Rh4PdPt3 (C2/m) was studied in r²SCAN, where its atomic volume equals 14.4 A^3/atom.

RuCu4Zn5 (Pmmm) was studied in r²SCAN, where its atomic volume equals 12.7 A^3/atom.

Within r²SCAN, Sr<sub>6</sub>Ca<sub>7</sub> (R-3m) is found to have an atomic volume of 50.6 A^3/atom.

Within r²SCAN, TiCu2 (I4/mmm) is found to have an atomic volume of 13.2 A^3/atom.

Ba<sub>2</sub>Pt<sub>5</sub>Cu<sub>5</sub> (Pmmm) was studied in r²SCAN, where its atomic volume equals 17.7 A^3/atom.

Ca2CoTe4O10Cl2 (P-1) was studied in r2SCAN+U, where its atomic volume equals 16.7 A^3/atom.

Within r²SCAN, Ba<sub>4</sub>Sr<sub>4</sub>Mg (I4/m) is found to have an atomic volume of 57.1 A^3/atom.

Within r2SCAN+U, NaAgPuCl<sub>5</sub> (C2/c) is found to have an atomic volume of 29.7 A^3/atom.

Co<sub>2</sub>Mn<sub>3</sub>Fe(PO<sub>4</sub>)<sub>6</sub> (P1) was studied in r2SCAN+U, where its atomic volume equals 11.7 A^3/atom.

Y<sub>3</sub>Mn<sub>2</sub>C<sub>6</sub> (P6<sub>3</sub>/m) was studied in r²SCAN, where its atomic volume equals 12.9 A^3/atom.

Sm5Ge3C (P63/mcm) was studied in r²SCAN, where its atomic volume equals 24.2 A^3/atom.

V<sub>2</sub>Pt<sub>3</sub> (I4/mmm) was studied in r²SCAN, where its atomic volume equals 14.4 A^3/atom.